Simulation summary

formula, system, method, remark, result
α-cristobalite SiO₂(101) surface with 4.9 single silanol groups/nm², "reaction O-Si(NCO)3* + NH3 → O-Si(NCO)2(NH2)* + HNCO (co-reactant's ligand exchange; following O-H* + Si(NCO)4 → O-Si(NCO)3* + HNCO; the grafted Si is bonded to one O of the surface), periodic cell with a 1.63 nm² cross section", RPBE//r2SCAN+rVV10, r2SCAN+rVV10 missed its lab check on barriers; other bonds change too; the reference surface relaxed to a lower form, "activation barrier (from the adsorbed state) 1.01 eV; transition-state energy (relative to the separated reactants) 0.93 eV; reverse barrier (from the adsorbed products) 0.91 eV; overall barrier (largest rise from any state to a later one, desorption included) 1.01 eV"
otherwise H-covered Si(001)-2×1 with rebonded SB steps, "reaction Cl* + H* → HCl(g) (recombinative desorption) at the two atoms of the upper terrace's last dimer (Si-Cl and Ge-H), 4.73 nm² cell", rev-vdW-DF2//r2SCAN+rVV10, r2SCAN+rVV10 missed its lab check on barriers; no saddle was found, activation barrier 2.33 eV
AlN(101̄0) with coadsorbed OH (one on each surface Al) and H (one on each surface N), "etch step *Al + *OH + HCl(g) + H2O(g) → *Al-Cl + H2O(g) + H2O(g) (HCl turning OH into H2O, with H2O as the proton's relay), periodic slab with a lateral area of 0.93 nm²", rev-vdW-DF2//r2SCAN+rVV10, "not checked against measurements; a higher saddle may lie on the way; the saddle covers only a later part of the step; the surface is metastable, as it has a lower form", "activation barrier (from an intermediate) 0.66 eV; transition-state energy (relative to the separated reactants) -0.60 eV; overall barrier (largest rise from any state to a later one, desorption included) 1.09 eV"
clean buckled-dimer Ge(100)-p(2×2), "reaction SiH3(NiPr2) → SiH3* + NiPr2* (dissociative adsorption), 1.28 nm² slab cell", RPBE//r2SCAN+rVV10, r2SCAN+rVV10 missed its lab check on barriers, activation barrier (from the adsorbed state) 1.22 eV; transition-state energy (relative to the separated reactants) 1.45 eV; reverse barrier 1.05 eV; overall barrier (largest rise from any state to a later one) 1.45 eV
β-Si₃N₄(0001) slab with 6.0 NH₂ and 6.0 NH surface sites per nm², "reaction N-H* + ZnMe2 → N-ZnMe* + CH4 (first ligand exchange), periodic cell with a 1.50 nm² cross section", HSE06-D3(BJ)//r2SCAN+rVV10 with a CCSD(T) cluster correction, r2SCAN+rVV10 missed its lab check on barriers, "activation barrier (from the adsorbed state) 1.39 eV; transition-state energy (relative to the separated reactants) 0.70 eV; reverse barrier (from the adsorbed products) 1.80 eV; overall barrier (largest rise from any state to a later one, desorption included) 1.39 eV"
am-HfO₂ with 6.7 F per nm² of surface, "etch step *HfF4 + HCl(g) → *HfF4-Cl + H (on 1 O), where Cl is shared with Hf (HCl splitting its H-Cl bond), bonded neighbors of one Hf in the initial state: O (1.96, 2.03, 2.03 Å), F (2.16, 2.18, 2.25, 2.43 Å), lateral cell area 1.19 nm²", RPBE//r2SCAN+rVV10, "not checked against measurements; a barrierless path may exist; a higher saddle may lie on the way; one patch of a glass that a learned potential made; one site of one small amorphous model; the saddle covers only a later part of the step; the saddle may be that of another motion; the surface is metastable, as it has a lower form", activation barrier (from the adsorbed state) 0.17 eV; transition-state energy (relative to the separated reactants) -0.01 eV
LaF₃(0001), "ligand transfer F* + BCl3 → Cl* + BFCl2, which hands Cl to a top La atom (originally bonded to 9 F; already with 2 Cl in place of as many F), lateral cell area of 1.33 nm²", RPBE//r2SCAN+rVV10, r2SCAN+rVV10 missed its lab check on barriers; other bonds change too; the saddle may be that of another motion, activation barrier (from the adsorbed state) 0.17 eV; transition-state energy (relative to the separated reactants) 0.14 eV; reverse barrier (from the adsorbed products) 0.40 eV
bare a-InGaZnO₄, "etch step NF3(g) → F (on 2 Zn) + NF2 (on 1 O) (NF3 breaking its N-F bond), periodic slab with a lateral area of 1.16 nm²", r2SCAN+rVV10, not checked against measurements; one patch of a glass that a learned potential made, activation barrier (from the adsorbed state) 0.24 eV; transition-state energy (relative to the separated reactants) -0.26 eV; reverse barrier 1.72 eV; overall barrier (largest rise from any state to a later one) 0.24 eV
bare rutile GeO2(110), "etch step *GeF + HF(g) → *GeF-F + H (on 1 O) (HF splitting its H-F bond; once the site has reacted with 1 HF), 1.07 nm² cell", HSE06-D3(BJ)//r2SCAN+rVV10, not checked against measurements; a higher saddle may lie on the way; other bonds change too; sensitive to the slab's thickness, activation barrier (from the adsorbed state) 1.37 eV; transition-state energy (relative to the separated reactants) 0.58 eV; reverse barrier 0.19 eV
clean anatase TiO₂(101) surface, "reaction MoO2Cl2 → MoO2Cl* + Cl* (dissociative adsorption), 1.16 nm² slab cell", ωB97M-V//r2SCAN+rVV10, r2SCAN+rVV10 missed its lab check on barriers; a lower path may exist, activation barrier (from the adsorbed state) 0.18 eV; overall barrier (largest rise from any state to a later one) 0.18 eV
Ru(101̄0) with a terrace Cl coverage of 1.1 nm⁻², "etch step *RuCl3 + *Cl → RuCl4(g) (the Ru is an adatom, and takes Cl from the terrace), lateral cell area of 0.92 nm²", rev-vdW-DF2//r2SCAN+rVV10, not checked against measurements; its electronic state is in doubt; r2SCAN+rVV10's magnetism here may be an artefact, activation barrier 0.61 eV; reverse barrier (from the adsorbed products) 0.05 eV
"fluorinated monoclinic ZrO2(001), with 7.5 bridging F per nm²", "etch step *ZrF2 + *O + HF(g) + H2O(g) → *ZrF2-F + *O-H + H2O(g) (HF splitting its H-F bond over ZrF2 and O, with H2O as the proton's relay), periodic slab with a lateral area of 1.07 nm²", r2SCAN+rVV10, not checked against measurements; no saddle was found; the barrier from the intact adsorbed state is unknown, "activation barrier (from the start of the path) 0.00 eV; overall barrier (largest rise from any state to a later one, desorption included) 0.68 eV"
otherwise unpassivated GaAs(110) surface, "reaction C2H5* + H* → C2H6(g) (recombinative desorption) at two top atoms that face each other across a trough (Ga-C2H5 and As-H), 1.35 nm² slab cell", rev-vdW-DF2//r2SCAN+rVV10, r2SCAN+rVV10 missed its lab check on barriers, activation barrier 0.99 eV; reverse barrier (from the adsorbed products) 1.84 eV
bare RuO₂(110) surface, "etch step SF6(g) → 2 F (each on 1 Ru) + SF4 (near the surface, with no covalent bond to it) (SF6 breaking its S-F bond), lateral cell area of 1.18 nm²", rev-vdW-DF2//r2SCAN+rVV10, not checked against measurements; its electronic state is in doubt; r2SCAN+rVV10's magnetism here may be an artefact, activation barrier (from the adsorbed state) 0.03 eV; transition-state energy (relative to the separated reactants) -0.35 eV; reverse barrier 1.57 eV; overall barrier (largest rise from any state to a later one) 0.03 eV
"hydroxylated rutile SnO₂(110) (4.7 terminal OH nm⁻², 4.7 bridging OH nm⁻²)", "reaction O-SnMe3* + H2O → O-SnMe2(OH)* + CH4 (co-reactant's ligand exchange; following O-H* + SnMe4 → O-SnMe3* + CH4; the grafted Sn is bonded to one O of the surface), 1.29 nm² slab cell", RPBE//r2SCAN+rVV10, r2SCAN+rVV10 missed its lab check on barriers; other bonds change too; sensitive to the slab's thickness, activation barrier (from the adsorbed state) 1.62 eV; transition-state energy (relative to the separated reactants) 1.34 eV; reverse barrier (from the adsorbed products) 2.08 eV
bare zinc-blende ZnS(110), "etch step SF6(g) → F and SF5, at the surface (SF6 breaking its S-F bond), 1.22 nm² cell", rev-vdW-DF2//r2SCAN+rVV10, not checked against measurements; a lower path may exist; no saddle was found; other bonds change too, activation barrier (from the adsorbed state) 1.10 eV; overall barrier (largest rise from any state to a later one) 1.10 eV
hydroxylated ZnO(0001) (wurtzite) with 5.6 μ-OH per nm², "reaction O-H* + SnCl4 → O-SnCl3* + HCl (first ligand exchange), periodic cell with a 1.08 nm² cross section", rev-vdW-DF2//r2SCAN+rVV10, r2SCAN+rVV10 missed its lab check on barriers; other bonds change too; the polar slab has an unscreened field, "activation barrier (from an intermediate) 1.37 eV; transition-state energy (relative to the separated reactants) -1.69 eV; reverse barrier (from an intermediate) 1.04 eV; overall barrier (largest rise from any state to a later one, desorption included) 1.94 eV"
fully CH₃-capped Si(111) (1:1 ratio of CH₃ to top-layer Si), "etch step (*Si)3Si(CH3) + HCl(g) → (*Si)3SiCl + CH4(g) (HCl replacing CH3), periodic slab with a lateral area of 1.15 nm²", r2SCAN+rVV10, this method missed its lab check on barriers; a lower path may exist, "activation barrier (from the adsorbed state) 2.13 eV; transition-state energy (relative to the separated reactants) 1.98 eV; reverse barrier (from the adsorbed products) 3.39 eV; overall barrier (largest rise from any state to a later one, desorption included) 2.13 eV"
a-CaMgSi₂O₆, "reaction Ca-O + H2 → Ca-H + H-O of one molecule with one Ca-O bond, one representative bond (d = 2.47 Å), attacked Ca with 5 O neighbours, leaving O with 1 Si, 2 Mg and 1 Ca neighbours at 92°, 97°, 117° to the bond", r2SCAN+rVV10, "barely checked against measurements; a learned potential made the glass; other bonds change too; probably about 0.2 eV too low, to judge by coupled cluster on molecules; the search is unsure in glasses with a metal", activation barrier (from the molecule's lowest state beside the bond) 2.72 eV
otherwise unpassivated InAs(110) surface, "reaction H* + H* → H2(g) (recombinative desorption) at two top atoms that face each other across a trough (In-H and As-H), 1.57 nm² slab cell", r2SCAN+rVV10, this method missed its lab check on barriers, activation barrier 0.61 eV; reverse barrier (from the adsorbed products) 1.10 eV
bare InP(110), "reaction H2S → SH* + H* (dissociative adsorption), 1.47 nm² cell", ωB97M-V//r2SCAN+rVV10, r2SCAN+rVV10 missed its lab check on barriers, activation barrier (from the adsorbed state) 1.08 eV; transition-state energy (relative to the separated reactants) 0.28 eV; reverse barrier 1.46 eV
clean (110) face of GaSb, "reaction Te(C2H5)2(g) → TeC2H5* + C2H5* (dissociative adsorption; TeC2H5 goes to the Sb atom and C2H5 to the Ga atom) at two bonded surface atoms (bare Ga and bare Sb), 1.58 nm² slab cell", HSE06-D3(BJ)//r2SCAN+rVV10, r2SCAN+rVV10 missed its lab check on barriers, activation barrier (from the adsorbed state) 1.88 eV; transition-state energy (relative to the separated reactants) 0.24 eV; reverse barrier 1.20 eV
amorphous SiBCN with 8% H (modelled as Si28B24N54C8H10), "reaction B-N + CH3OH → B-OCH3 + H-N of one molecule with one B-N bond, at one 1.45 Å bond picked for a low transition state, with the attacked B bonded to 3 N, and the leaving N to 1 H and 2 B at angles of 104° and 118° to the bond", rev-vdW-DF2 on r2SCAN+rVV10 geometries, "barely checked against measurements; the glass is a bond-switching model; this glass's gap and easiest reactions may be those of defects; probably about 0.2 eV too low, to judge by coupled cluster on molecules; next to no barrier is left with zero-point energy; the attacked bond doesn't fully break", activation barrier (from the molecule's lowest state beside the bond) -0.01 eV
"hydroxylated In₂O₃ (bixbyite) (111), 3.4 bridging OH/nm^2", "reaction O-H* + O-GaEt2* → (O)2GaEt* + C2H6 (later ligand exchange; following O-H* + GaEt3 → O-GaEt2* + C2H6; the grafted Ga is bonded to one O and one OH of the surface), 1.78 nm² slab cell", RPBE//r2SCAN+rVV10, r2SCAN+rVV10 missed its lab check on barriers; a lower path may exist, activation barrier 1.49 eV; reverse barrier (from the adsorbed products) 1.40 eV
bare W(110) facet, "reaction Et* + H* → C2H6 (ligand's removal by adsorbed hydrogen; following C2H6 → Et* + H*), 1.13 nm² slab cell", rev-vdW-DF2//r2SCAN+rVV10, not checked against measurements, activation barrier 1.41 eV; reverse barrier (from the adsorbed products) 0.64 eV
LiF(100), "ligand transfer F* + Si(CH3)4 → CH3* + SiF(CH3)3, which hands CH3 to a top Li atom (originally bonded to 5 F), lateral cell area of 1.18 nm²", RPBE//r2SCAN+rVV10, r2SCAN+rVV10 missed its lab check on barriers; a lower path may exist, activation barrier (from the adsorbed state) 3.22 eV; transition-state energy (relative to the separated reactants) 3.42 eV; reverse barrier (from the adsorbed products) 0.11 eV
hydroxylated hexagonal La₂O₃(0001) surface with 10.0 OH/nm², "reaction O-H* + AlMe3 → O-AlMe2* + CH4 (first ligand exchange), 1.20 nm² slab cell", HSE06-D3(BJ)//r2SCAN+rVV10, r2SCAN+rVV10 missed its lab check on barriers, activation barrier (from the adsorbed state) 0.74 eV; transition-state energy (relative to the separated reactants) -1.73 eV